Calculations on PbSiGe2 in Ima2 (Ima2 order) with optB88-vdW yield a calculated band gap of 0.00 eV. With PBE+D3(BJ), we obtain for Ga₃Al₃N₄As₂ in Amm2, #38 (in the Al₃Ga₃N₄P₂ lattice) a density of states within about 0.4 eV of the Fermi level of 0.138 states/eV per atom.